Calculated properties

Within r2SCAN, titanium-site beryllium (Be_Ti) in TiN in Fm-3m, No. 225 is found to have a net Bader charge of beryllium of 1.74 e, a Be site moment, m(Be) of 0 μB, an Ω_rel of -2.7 Å3 and a shortest beryllium-nitrogen distance of 1.76 angstrom.

Silicon-site beryllium (Be_Si) in NbSi2 in P6222, No. 180 was studied in r2SCAN, where its net Bader charge of beryllium equals 0.99 e, its Be site moment, m(Be) equals 0 μB, its Ω_rel equals -1.7 Å3, its shortest beryllium-silicon distance equals 2.47 angstrom and its shortest beryllium-niobium distance equals 2.63 angstrom.